| Formula | System | Method | Remark | Core-level W 4f7/2 binding energy (from the Fermi level, calibrated to one measured line) [eV] | Core-level W 4f7/2 binding-energy shift (relative to the substrate's own line) [eV] | Initial-state part of the W 4f7/2 shift (relative to the substrate's own line) [eV] | Final-state (screening) part of the W 4f7/2 shift (relative to the substrate's own line) [eV] |
|---|---|---|---|---|---|---|---|
| W(110) (clean surface) | surface W atom (bonded to 10 W, and to Cl and Mo of the adsorbate; level with the adsorbate-free surface's top heavy atom; one of 2 alike) beside intact adsorbed MoCl5, surface coverage 0.88 nm⁻² | r2SCAN ΔSCF on r2SCAN+rVV10 geometries | its lab check passed, but had no case like this; may be in another magnetic state; at best metastable, as a reacted form is lower | 31.10 | -0.29 | -0.23 | -0.06 |